formula & symmetry & method & remark & E_f [eV per atom] \\
\hline
RhCo4Ag & P-6 & MACE-MPA-0 (machine-learned potential) & - & 0.2 \\
CoNi2Cu & P2/m & DFT-PBE & doubtful: it includes the strain energy of another functional's geometry & 0.1 \\